Relaxed structures from a DFT study of Ni on Ga's site at the perfect screw dislocation in GaP (F-43m)

They can include metastable forms and reference structures, such as a clean host or a free molecule. Learned potentials proposed many of the starting structures, and made any amorphous part.

The defect in the dipole's cell (Ga287NiP288, charge +1), relaxed in r2SCAN:
576
Lattice="20.4179 -18.8984 1.9269 19.8643 18.8984 -1.9277 0 0 15.4207" pbc="T T T"
Ga 28.949 9.836 -0.943
P 13.311 8.979 -0.713
P 26.708 9.096 -0.727
Ga 13.305 6.621 -0.645
Ga 15.534 9.783 -0.57
Ga 24.452 13.033 -0.574
P 17.794 5.887 -0.481
P 24.477 5.957 -0.543
Ga 20.012 6.699 -0.467
P 20.007 9.058 -0.506
Ga 22.23 9.867 -0.546
P 15.535 12.143 -0.534
P 22.225 12.227 -0.486
Ga 17.753 12.953 -0.45
Ga 17.82 3.53 -0.34
P 17.726 15.312 -0.305
Ga 19.939 16.135 -0.282
Ga 39.142 0.381 0.035
P 19.868 18.49 -0.024
Ga 5.564 0.458 0.098
P 24.718 -3.503 0.377
Ga 13.58 -2.844 0.368
P 5.475 2.805 0.37
Ga 34.599 3.468 0.398
Ga 26.96 -2.737 0.512
P 32.361 2.632 0.535
Ga 7.7 3.555 0.608
Ga 11.354 -6.055 0.739
P 11.398 -3.737 0.661
P 7.702 5.927 0.71
P 29.217 -6.688 0.807
Ga 30.089 6.67 0.853
P 9.941 9.039 0.948
P 30.085 9.033 0.934
Ga 9.933 6.673 1.028
P 9.093 -6.704 1.07
Ga 31.439 -5.928 1.147
Ga 27.78 3.616 1.214
P 27.839 5.957 1.152
Ga 12.182 9.781 1.168
Ga 25.588 9.885 1.237
P 12.237 2.677 1.295
P 14.438 5.855 1.327
P 25.592 12.249 1.308
P 31.264 -3.571 1.423
Ga 16.662 6.656 1.424
Ga 23.354 6.735 1.395
P 16.657 9.016 1.375
P 23.358 9.093 1.367
Ga 18.879 9.824 1.423
Ga 14.408 12.929 1.378
P 4.555 -3.502 1.52
Ga 6.768 -2.665 1.452
P 10.303 -0.555 1.503
P 25.589 2.824 1.517
Ga 14.451 3.493 1.471
P 21.137 5.921 1.47
P 18.871 12.184 1.472
Ga 21.091 12.995 1.466
Ga 33.547 -2.848 1.604
P 18.945 2.74 1.623
Ga 21.153 3.563 1.605
P 21.057 15.352 1.618
Ga 12.441 0.352 1.846
P 33.462 -0.485 1.864
P 23.449 -0.379 1.923
Ga 35.732 0.337 1.948
Ga 2.197 0.421 1.927
Ga 19.026 0.387 1.903
Ga 25.614 0.495 1.861
P 16.824 -0.437 1.951
P 6.687 -0.326 2.005
P 19.222 -16.16 2.202
Ga 21.441 -15.337 2.217
P 21.354 -3.543 2.208
Ga 16.89 -2.794 2.191
P 21.422 -12.974 2.349
P 19.155 -6.716 2.349
P 14.677 -3.609 2.315
Ga 23.574 -2.736 2.252
P 35.713 2.69 2.288
Ga 4.364 3.59 2.308
Ga 16.943 -12.252 2.389
Ga 23.647 -12.163 2.423
P 16.936 -9.888 2.441
Ga 19.164 -9.078 2.395
Ga 14.687 -5.968 2.441
Ga 21.379 -5.906 2.355
P 14.711 -13.063 2.479
P 23.654 -9.794 2.451
P 25.907 -6.596 2.506
P 28.277 -3.343 2.482
Ga 10.199 -2.803 2.498
Ga 12.462 -9.116 2.646
Ga 25.884 -8.973 2.579
P 8.826 2.884 2.621
Ga 31.253 3.469 2.61
P 12.463 -6.76 2.664
Ga 28.156 -5.759 2.661
P 31.221 5.839 2.711
Ga 8.745 0.563 2.896
Ga 28.953 9.846 2.911
P 11.079 5.871 3.021
P 32.609 -6.765 3.069
Ga 7.966 -5.864 3.057
P 28.981 2.827 3.072
Ga 11.077 3.499 3.119
Ga 26.707 6.726 3.124
P 13.301 9.016 3.143
P 26.716 9.087 3.129
P 7.989 -3.489 3.22
Ga 13.307 6.649 3.213
Ni 30.328 -2.753 3.276
P 24.479 5.956 3.317
P 20.004 9.051 3.349
Ga 15.531 9.797 3.285
Ga 22.226 9.862 3.31
P 15.525 12.158 3.321
Ga 24.448 13.026 3.275
P 17.787 5.876 3.374
Ga 20.006 6.691 3.389
P 22.222 12.221 3.368
Ga 17.746 12.963 3.407
P 34.813 -3.61 3.451
Ga 3.407 -2.725 3.505
P 15.588 2.699 3.456
Ga 17.807 3.516 3.516
Ga 24.474 3.606 3.458
Ga 37.023 -2.797 3.56
P 22.276 2.776 3.552
P 17.717 15.324 3.552
Ga 19.93 16.141 3.578
P 3.267 -0.379 3.834
P 20.153 -0.41 3.847
P 26.699 -0.357 3.85
P 36.955 -0.439 3.802
Ga 15.63 0.354 3.82
Ga 22.34 0.422 3.819
Ga 39.163 0.385 3.848
Ga 28.734 0.673 3.825
P 19.847 18.497 3.838
P 13.384 -0.462 3.919
Ga 32.504 0.29 3.946
Ga 5.448 0.427 3.917
P 22.566 -16.122 4.121
P 18.016 -3.585 4.13
Ga 20.228 -2.766 4.105
Ga 18.081 -15.389 4.157
P 24.745 -3.502 4.227
Ga 13.527 -2.812 4.221
P 5.489 2.799 4.225
P 18.064 -13.026 4.297
Ga 20.291 -12.211 4.283
P 20.288 -9.847 4.324
P 22.513 -6.673 4.304
Ga 18.035 -5.945 4.27
Ga 27 -2.717 4.31
Ga 34.585 3.468 4.279
P 24.766 -12.947 4.355
Ga 15.817 -9.116 4.385
Ga 22.516 -9.038 4.361
P 15.814 -6.755 4.353
Ga 24.742 -5.868 4.391
P 30.404 -0.764 4.439
Ga 13.595 -12.281 4.454
Ga 26.991 -12.154 4.524
P 13.592 -9.923 4.525
P 26.999 -9.791 4.528
P 11.281 -3.514 4.496
P 32.356 2.635 4.455
Ga 7.692 3.677 4.502
P 29.255 -6.653 4.647
Ga 11.303 -5.909 4.587
P 7.687 6.009 4.576
Ga 29.234 -9.023 4.739
Ga 30.085 6.661 4.705
P 30.083 9.026 4.782
P 9.943 9.064 4.797
P 9.083 -6.684 4.929
Ga 9.939 6.696 4.876
Ga 31.508 -5.948 4.951
P 31.57 -3.608 4.954
P 27.846 5.923 5.016
Ga 12.174 9.819 5.035
Ga 27.813 3.571 5.138
Ga 25.579 9.883 5.084
P 12.225 2.629 5.178
P 14.432 5.838 5.177
P 16.654 9.013 5.226
P 23.352 9.089 5.222
P 25.577 12.241 5.163
Ga 6.786 -2.7 5.28
Ga 14.444 3.469 5.333
P 21.134 5.919 5.325
Ga 16.656 6.65 5.278
Ga 23.35 6.731 5.253
Ga 18.877 9.824 5.276
P 18.873 12.186 5.324
Ga 14.41 12.928 5.25
Ga 21.095 13 5.318
P 4.561 -3.514 5.369
Ga 33.739 -2.856 5.418
P 25.596 2.802 5.386
Ga 8.716 0.522 5.513
P 18.943 2.739 5.475
Ga 21.151 3.561 5.462
P 21.067 15.36 5.469
P 33.782 -0.491 5.72
P 16.822 -0.445 5.745
Ga 19.016 0.384 5.725
P 6.578 -0.374 5.792
P 23.429 -0.383 5.792
Ga 2.192 0.42 5.811
Ga 35.931 0.365 5.791
Ga 25.603 0.46 5.752
Ga 12.352 0.316 5.914
P 19.222 -16.16 6.048
Ga 16.881 -2.799 6.029
Ga 21.44 -15.344 6.064
P 14.67 -3.617 6.137
P 21.36 -3.547 6.063
Ga 23.582 -2.735 6.103
P 35.758 2.704 6.139
Ga 4.36 3.584 6.148
P 21.42 -12.984 6.2
Ga 16.939 -12.252 6.248
P 19.156 -6.717 6.207
Ga 21.38 -5.908 6.211
P 14.709 -13.063 6.349
Ga 23.644 -12.176 6.276
P 16.935 -9.888 6.301
P 23.639 -9.815 6.304
Ga 19.163 -9.079 6.252
Ga 14.684 -5.976 6.28
Ga 25.869 -9.025 6.429
P 25.867 -6.662 6.358
P 28.127 -3.523 6.368
P 8.82 2.763 6.409
Ga 12.457 -9.12 6.467
P 12.455 -6.76 6.458
Ga 28.103 -5.888 6.521
Ga 31.181 3.489 6.497
Ga 10.197 -2.897 6.566
P 31.208 5.858 6.577
P 30.474 -0.62 6.699
Ga 28.947 9.834 6.763
Ga 7.945 -5.878 6.923
Ga 30.404 -2.955 6.881
P 10.29 -0.572 6.907
Ga 11.038 3.502 6.945
P 11.064 5.87 6.867
P 32.592 -6.71 6.959
P 28.961 2.731 7.014
Ga 26.696 6.741 6.964
P 13.304 8.997 6.983
P 26.707 9.092 6.972
P 7.948 -3.516 7.105
Ga 13.302 6.634 7.058
Ga 15.532 9.785 7.141
Ga 24.448 13.035 7.133
P 17.793 5.887 7.23
P 24.477 5.948 7.169
Ga 20.011 6.699 7.244
P 20.005 9.059 7.205
Ga 22.227 9.87 7.164
P 15.533 12.144 7.179
P 22.222 12.23 7.225
P 34.834 -3.616 7.346
P 15.612 2.705 7.316
Ga 24.48 3.594 7.319
Ga 17.752 12.956 7.263
Ga 37.035 -2.796 7.44
Ga 3.419 -2.716 7.355
P 22.272 2.774 7.408
Ga 17.819 3.53 7.371
P 17.735 15.315 7.416
Ga 19.944 16.136 7.436
Ga 32.533 0.308 7.583
P 3.345 -0.367 7.695
P 20.107 -0.408 7.703
P 26.712 -0.384 7.697
P 36.971 -0.441 7.711
Ga 15.791 0.363 7.669
Ga 22.302 0.419 7.676
Ga 39.164 0.387 7.733
P 19.87 18.491 7.686
P 13.641 -0.489 7.755
Ga 5.563 0.457 7.808
P 22.559 -16.122 7.977
Ga 18.106 -15.37 8.011
P 17.999 -3.58 7.981
Ga 20.214 -2.764 7.953
Ga 28.851 0.5 7.98
Ga 20.299 -12.207 8.136
Ga 18.025 -5.941 8.123
P 24.712 -3.523 8.092
Ga 13.579 -2.845 8.077
P 5.475 2.804 8.079
Ga 34.595 3.474 8.116
P 18.076 -13.014 8.15
P 24.763 -12.953 8.213
P 20.289 -9.847 8.178
Ga 15.808 -9.107 8.241
Ga 22.515 -9.043 8.217
P 15.801 -6.745 8.208
P 22.507 -6.682 8.161
Ga 24.734 -5.885 8.247
Ga 26.938 -2.72 8.179
Ga 13.581 -12.259 8.312
P 32.372 2.63 8.27
Ga 7.7 3.552 8.318
Ga 26.984 -12.15 8.41
P 13.575 -9.892 8.38
P 26.989 -9.794 8.399
Ga 11.353 -6.056 8.448
P 11.397 -3.738 8.37
P 7.701 5.923 8.421
P 29.232 -6.683 8.523
Ga 29.231 -9.052 8.61
Ga 30.081 6.687 8.562
P 30.086 9.047 8.643
Ga 9.933 6.666 8.738
P 9.94 9.031 8.66
P 9.092 -6.705 8.776
Ga 31.46 -5.937 8.868
Ga 27.825 3.663 8.925
P 27.829 5.994 8.86
Ga 12.182 9.769 8.88
Ga 25.586 9.892 8.937
P 31.455 -3.557 8.973
P 12.235 2.678 9.003
P 14.435 5.858 9.031
P 25.591 12.254 9.013
Ga 16.659 6.656 9.134
Ga 23.354 6.737 9.102
P 16.654 9.017 9.086
P 23.357 9.095 9.074
Ga 18.876 9.825 9.134
Ga 14.408 12.92 9.096
P 4.55 -3.5 9.232
Ga 6.764 -2.665 9.163
P 10.303 -0.555 9.212
P 25.624 2.796 9.23
Ga 14.449 3.495 9.177
P 21.136 5.921 9.179
P 18.867 12.185 9.187
Ga 21.087 12.996 9.179
Ga 33.686 -2.831 9.257
P 18.943 2.739 9.334
Ga 21.151 3.562 9.317
P 21.05 15.353 9.341
P 33.573 -0.473 9.551
P 23.411 -0.383 9.637
Ga 2.198 0.419 9.639
Ga 12.441 0.353 9.555
Ga 19.018 0.387 9.619
Ga 25.589 0.429 9.568
Ga 35.805 0.356 9.643
P 16.819 -0.438 9.664
P 6.683 -0.327 9.716
P 19.23 -16.156 9.907
Ga 21.445 -15.337 9.924
P 21.34 -3.551 9.914
Ga 16.891 -2.795 9.899
P 14.677 -3.608 10.023
Ga 23.552 -2.734 9.953
P 35.743 2.705 9.991
Ga 4.363 3.583 10.019
P 21.419 -12.978 10.057
Ga 16.944 -12.249 10.099
Ga 23.642 -12.175 10.132
Ga 19.162 -9.08 10.104
P 19.151 -6.718 10.057
Ga 21.373 -5.911 10.063
P 14.715 -13.057 10.192
P 16.936 -9.887 10.151
P 23.639 -9.812 10.161
P 25.868 -6.645 10.22
Ga 14.688 -5.966 10.15
P 28.132 -3.491 10.241
Ga 10.199 -2.802 10.207
Ga 25.865 -9.009 10.29
P 8.823 2.881 10.332
Ga 31.23 3.508 10.31
Ga 12.463 -9.109 10.355
P 12.465 -6.755 10.373
Ga 28.108 -5.873 10.392
P 31.229 5.873 10.419
Ga 8.743 0.56 10.607
Ga 28.887 0.566 10.563
Ga 28.954 9.859 10.619
P 11.078 5.866 10.732
P 32.607 -6.775 10.795
Ga 7.966 -5.862 10.765
P 28.973 2.892 10.807
Ga 11.075 3.494 10.83
Ga 26.697 6.765 10.82
P 26.711 9.115 10.835
P 7.989 -3.487 10.928
Ga 13.307 6.641 10.923
P 13.3 9.005 10.856
Ga 30.352 -2.856 10.95
P 24.48 5.959 11.02
Ga 15.527 9.793 11
Ga 22.227 9.862 11.018
P 15.519 12.156 11.04
Ga 24.45 13.024 10.985
Ga 24.485 3.603 11.132
P 17.786 5.876 11.084
Ga 20.006 6.692 11.098
P 20.005 9.051 11.058
P 22.224 12.221 11.077
Ga 17.74 12.962 11.123
P 34.813 -3.618 11.173
Ga 3.402 -2.727 11.222
P 15.586 2.7 11.165
Ga 17.805 3.516 11.226
Ga 37.025 -2.799 11.284
P 22.281 2.78 11.26
P 17.691 15.322 11.287
Ga 19.913 16.14 11.302
P 3.261 -0.381 11.55
P 36.967 -0.44 11.522
P 26.841 -0.324 11.49
Ga 15.629 0.355 11.532
Ga 22.335 0.427 11.534
P 13.384 -0.461 11.63
P 20.15 -0.407 11.565
Ga 32.631 0.349 11.595
Ga 5.444 0.424 11.631
Ga 39.173 0.385 11.566
P 19.838 18.495 11.562
P 22.565 -16.125 11.831
P 18.014 -3.582 11.841
Ga 20.225 -2.764 11.814
Ga 18.101 -15.378 11.864
P 24.699 -3.503 11.937
Ga 13.53 -2.81 11.931
P 30.499 -0.587 11.874
P 5.485 2.795 11.938
P 18.072 -13.018 12.006
Ga 20.297 -12.207 11.993
P 20.286 -9.845 12.034
P 22.503 -6.675 12.015
Ga 18.038 -5.941 11.98
Ga 26.912 -2.679 12.015
Ga 34.623 3.501 11.976
P 24.76 -12.957 12.066
Ga 15.822 -9.107 12.095
Ga 22.512 -9.04 12.072
P 15.817 -6.748 12.063
Ga 24.729 -5.872 12.103
P 32.405 2.677 12.122
Ga 13.601 -12.262 12.161
Ga 26.985 -12.172 12.237
P 13.598 -9.908 12.234
P 26.984 -9.814 12.242
P 11.283 -3.51 12.206
Ga 7.688 3.669 12.215
Ga 11.305 -5.903 12.296
P 7.683 5.999 12.291
P 29.228 -6.708 12.379
Ga 30.087 6.689 12.403
Ga 29.221 -9.07 12.462
P 9.938 9.043 12.519
P 30.087 9.048 12.492
P 9.085 -6.674 12.639
Ga 9.935 6.679 12.593
Ga 31.49 -6.073 12.714
Ga 27.801 3.654 12.74
P 27.836 5.99 12.714
P 31.517 -3.752 12.834
Ga 12.177 9.776 12.765
Ga 25.58 9.886 12.8
P 12.224 2.628 12.89
P 14.432 5.835 12.889
P 16.656 9.01 12.937
P 23.354 9.09 12.931
P 25.578 12.243 12.877
Ga 6.787 -2.701 12.99
Ga 14.444 3.466 13.044
P 21.135 5.921 13.034
Ga 16.656 6.647 12.989
Ga 23.352 6.733 12.955
Ga 18.879 9.822 12.986
P 18.875 12.184 13.034
Ga 14.394 12.921 12.967
Ga 21.097 12.997 13.028
P 4.563 -3.517 13.08
Ga 33.701 -2.868 13.116
P 25.612 2.831 13.074
Ga 8.716 0.52 13.225
P 18.943 2.74 13.184
Ga 21.151 3.564 13.164
P 21.068 15.357 13.179
P 33.775 -0.499 13.424
Ga 19.018 0.386 13.441
Ga 25.665 0.484 13.352
P 6.578 -0.376 13.504
P 16.824 -0.442 13.459
P 23.481 -0.369 13.486
Ga 2.186 0.417 13.529
Ga 35.933 0.357 13.511
Ga 12.351 0.316 13.625
Ga 16.884 -2.795 13.742
P 19.228 -16.16 13.759
Ga 21.443 -15.344 13.776
P 14.673 -3.612 13.848
P 21.354 -3.537 13.777
Ga 23.571 -2.725 13.816
P 35.762 2.701 13.844
P 21.419 -12.984 13.912
P 19.159 -6.709 13.919
Ga 21.383 -5.9 13.923
Ga 4.357 3.582 13.861
Ga 16.954 -12.237 13.957
Ga 23.642 -12.178 13.988
P 16.943 -9.876 14.012
P 23.633 -9.818 14.015
Ga 19.169 -9.071 13.964
Ga 14.688 -5.97 13.991
P 14.727 -13.038 14.055
Ga 25.861 -9.03 14.141
P 25.851 -6.667 14.068
P 28.067 -3.527 14.062
P 30.471 -0.638 14.14
P 8.82 2.759 14.123
Ga 31.254 3.519 14.141
Ga 12.462 -9.108 14.176
P 12.459 -6.751 14.169
Ga 28.082 -5.897 14.238
Ga 10.199 -2.897 14.276
P 31.216 5.877 14.271
Ga 7.947 -5.877 14.635
P 10.29 -0.573 14.619
P 28.964 2.889 14.639
P 11.065 5.864 14.583
P 32.593 -6.768 14.699
Ga 30.302 -2.979 14.678
Ga 11.038 3.497 14.66
Ga 26.699 6.746 14.681
P 7.95 -3.515 14.816
Ga 28.662 0.63 14.763
P 15.613 2.706 15.028
Ga 24.47 3.606 14.995
P 34.738 -3.62 15.086
Ga 3.42 -2.718 15.065
P 22.272 2.777 15.113
Ga 36.97 -2.804 15.169
Ga 32.505 0.321 15.265
P 3.347 -0.369 15.407
P 20.133 -0.402 15.411
P 26.734 -0.379 15.415
P 36.937 -0.448 15.445
Ga 15.79 0.364 15.381
Ga 22.338 0.424 15.375
P 13.641 -0.488 15.466
P 22.556 -16.124 15.692
Ga 18.111 -15.371 15.722
P 18.003 -3.574 15.695
Ga 20.218 -2.759 15.669
Ga 20.303 -12.204 15.848
Ga 18.029 -5.936 15.836
P 18.079 -13.014 15.861
P 24.76 -12.954 15.925
P 20.294 -9.843 15.89
Ga 22.519 -9.035 15.93
P 15.805 -6.74 15.92
P 22.513 -6.672 15.873
Ga 13.594 -12.246 16.017
Ga 15.814 -9.101 15.952
Ga 24.74 -5.868 15.962
Ga 26.98 -12.151 16.123
P 13.579 -9.882 16.089
P 26.983 -9.795 16.11
Ga 29.222 -9.054 16.323
